DFT results

| formula | case | method | remark | energy required for desorption of the etch product [eV] |
|---|---|---|---|---|
| HfF4(100) with one added HfF4 unit | reaction HfI2* + 2 F* → HfF2I2(g) at the added Hf atom (originally bonded to 6 F), 1.52 nm² cell | r2SCAN+rVV10 | not checked against measurements | 1.97 |
| CuCl(110) | reaction Cu(CH3CN)* + Cl* → Cu vacancy + CuCl(CH3CN)(g) at a top Cu atom (originally bonded to 3 Cl), 1.60 nm² cell | RPBE//r2SCAN+rVV10 | not checked against measurements; the whole slab distorted, so it may not be the real surface | 0.16 |
| six-coordinate site of α-AlF3(01-12) | reaction Al(NH2)* + 2 F* → Al vacancy + AlF2(NH2)(g) at a top Al atom (originally bonded to 6 F), 1.92 nm² cell | rev-vdW-DF2//r2SCAN+rVV10 | not checked against measurements | 5.22 |
| amorphous GaF3 model | reaction Ga(HCOO)3* → Ga vacancy + Ga(HCOO)3(g) at a top Ga atom (originally bonded to 5 F), 1.39 nm² cell | HSE06-D3(BJ)//r2SCAN+rVV10 | not checked against measurements; one site of one small amorphous model | 2.79 |